Calculated properties

N on C's site near the interface of SiO2 on the polar faces of 4H-SiC, 1.5 Å into the 4H-SiC from interface 1, the Si face, (0001), of 4H-SiC against SiO2, at a site bonded to 4 Si by HSE06 (remark: one site in one model) => net magnetic moment (spin only) in charge state -1 0.00 Bohr magnetons, length of the shortest bond formed by the N atom, with Si, charge state -1 1.741 angstrom, IAO charge of the N atom, charge state -1 -1.07 e